Simulation summary

Calculations on Co1 Mn1 Te4 Zr12 (space group P-62m) (+2% equibiaxial strain in (0001)) with SevenNet-0 (machine-learned potential) yield an average volume per atom of 21.9 A^3/atom.